Within LAK on r²SCAN geometries, an In atom (neighbours O at 2.06, 2.10, 2.10, 2.18 and 2.21 Å; nearest metal In at 3.17 Å; 4.57 Å from the defect) at an O vacancy (charge +1; the missing O was bonded to 2 In and 1 Ga; nearest metals In at 1.9 Å, In at 2.0 Å, Ga at 2.6 Å, Ga at 2.7 Å and In at 3.5 Å) in InGaZnO$_4$ (amorphous) (remark: a learned potential made the glass) is found to have a site-projected s spin magnetisation (PAW sphere) of 0.001 electrons, a p-electron spin moment of the atom within its PAW sphere of 0.000 electrons and a spin-up minus spin-down d occupation in the atom's PAW sphere of 0.000 electrons.